* Al1 Ca2 Cu3 Si4 [#115]: r2SCAN field gradient Vzz (Ca) 1.51 ×10²¹ V/m², field gradient's asymmetry (Ca) 0.13, quadrupole coupling size (Ca) 1.49 MHz, highest NQR line (Ca) 0.318 MHz, field gradient Vzz (Al) -1.20 ×10²¹ V/m², field gradient's asymmetry (Al) 0.00